When high-Σ asymmetric grain boundary in fcc Cu (Σ75, 52.2°, planes (3 -4 0)/(2 -11 10)) with interstitial F (site no. 57 of 62 in order of increasing energy from a machine-learning potential, 1.04 solutes per nm²) is calculated with RPBE (remark: not checked against measurements; it moved off that site as it relaxed), the segregation energy from its most stable site in bulk Cu (negative if bound) is -0.88 eV.
When an O atom (neighbours Ga at 1.84 Å (which has 5 O), Zn at 1.97 Å (4 O), In at 2.10 Å (4 O)) in am-InGaZnO4 (pristine, quenched model 6, 1 eV broadening, energies calibrated against the measured ZnO peak) is calculated with r²SCAN with a full core hole (remark: such values missed their lab check; a learned potential made the glass), the onset of the O K-edge absorption (where the cross-section reaches 0.25 Mb) is 531.08 eV, the centroid of the O K-edge absorption (over 528 to 548 eV) is 538.84 eV, the peak energy of the O K-edge absorption (1st of 3 peaks) is 534.6 eV, the peak energy of the O K-edge absorption (2nd of 3 peaks) is 539.0 eV and the peak energy of the O K-edge absorption (3rd of 3 peaks) is 545.6 eV.
We ran B2GP-PLYP-D3(BJ)//ωB97X-D3(BJ) on the gas-phase dissociation SiHBrI2 → SiBrI2 + H (remark: not checked against measurements) and found that its bond dissociation energy at 0 K is 3.47 eV.
We ran PBEsol ΔSCF on r²SCAN+rVV10 geometries on a surface Hf atom (bonded to 4 O and 2 F; 3.4 Å below the surface's top heavy atom) of a-HfO2 with F coverage of 6.7 nm⁻² (remark: its lab check passed, but had no case like this; one small patch, and a learned potential made the glass; the surface is metastable, as it has a lower form; less sure for a transition metal in a compound) and found that its core-level Hf 4f7/2 binding-energy shift (relative to the substrate's own line) is 0.83 eV.
We ran harmonic transition-state theory on optB88-vdW//rev-vdW-DF2 on CH2NH2* dissociation into CH2* and NH2* on the N/Ti-terminated TiN(100) surface (remark: the same calculation in rev-vdW-DF2 missed its lab check on barriers) and found that its log10 of the forward rate constant in s⁻¹ (200 °C) is -0.1, its log10 of the forward rate constant in s⁻¹ (300 °C) is 2.4, its log10 of the forward rate constant in s⁻¹ (400 °C) is 4.2 and its log10 of the backward rate constant in s⁻¹ (300 °C, per site at unit coverages) is 7.3.
We ran PBE0-D3(BJ)//ωB97X-D3(BJ) on the gas-phase dissociative electron attachment e⁻ + BiCl2 → BiCl⁻ + Cl (remark: not checked against measurements) and found that its thermochemical threshold energy at 0 K is 1.14 eV.
We ran HISS on the (As_Si + H_i) complex in alpha-quartz silica (overall spin moment 0 μB when the defect charge is 0, 1 μB when it is -1) (remark: it has rearranged away from the named sites; one charge is never the lowest (negative U); such values missed their lab check) and found that its relaxation energy (charge 0, from the geometry of charge -1) is 3.04 eV.
We ran detailed balance with unit sticking on r²SCAN+rVV10//rev-vdW-DF2 on Ru(PhEt)(chd) adsorbed on Ru(0001) (PhEt: ethylbenzene, chd: 1,3-cyclohexadiene) (remark: the same calculation in rev-vdW-DF2 missed its lab check on binding energies) and found that its log10 of the desorption rate constant in s⁻¹ (200 °C) is -7.5, its log10 of the desorption rate constant in s⁻¹ (300 °C) is -3.1 and its log10 of the desorption rate constant in s⁻¹ (400 °C) is 0.0.
We ran transition-state theory on r²SCAN+rVV10 on the reaction Si-N + NH3 → Si-NH2 + H-N of one molecule with one Si-N bond in Si3N4 in non-crystalline form (single reaction site chosen for low ETS and low E_product, 1.65 Å bond, first shell of attacked Si: 4 N, of leaving N: 3 Si, θ at N = 118° and 132° relative to the bond) (remark: not checked against measurements; a learned potential made the glass; may be several orders of magnitude too high; the attacked bond doesn't fully break; no tunnelling or back reaction) and found that its log10 of the rate constant in s⁻¹ (once the molecule is beside the bond, 25 °C) is -7.5 and its log10 of the rate per bond in s⁻¹ (in equilibrium with the gas at 1 bar, 25 °C) is -7.5.
When the cleavage of the Si–H bond in Si(SiH3)2F-H (Si cluster model) by aqueous OH⁻ (microsolvated by 3 extra waters, 1 mol/L etchant, associative route) is calculated with PBE0-D3(BJ)/SMD//B3LYP-D4 (remark: this method missed its lab check), the Gibbs energy barrier at 25 °C (largest rise from the reactants or any minimum reached first) is 37.6 kJ/mol and the log10 of the Eyring rate per bond in s⁻¹ (25 °C, 1 mol/L of etchant) is 6.2.
We ran LC-ωPBE-D3(BJ)/SMD//B3LYP-D4 on the aqueous reaction of H3PO4 with Si(NH2)3–NHSi(OH)3 (a molecular model of silicon nitride) to cleave the Si–N linkage (microsolvated by 3 extra waters, 1 mol/L etchant, associative route) (remark: this method missed its lab check) and found that its Gibbs energy of the fourth transition state relative to the separated reactants (Si-N breaks, 25 °C) is -37.4 kJ/mol and its Gibbs energy of the product complex relative to the separated reactants (25 °C) is -52.8 kJ/mol.
When the point defect W_i in hexagonal gallium nitride (total spin moment of 2 μB in the +2 charge state and 1 μB in the +1 charge state, with a metastable structure in the +1 charge state) is calculated with DD-r²SCAN, the mass-weighted displacement ΔQ between the charge states (+2/+1) is 2.26 amu^½ Å and the largest displacement of an atom between the charge states (+2/+1) is 0.17 Å.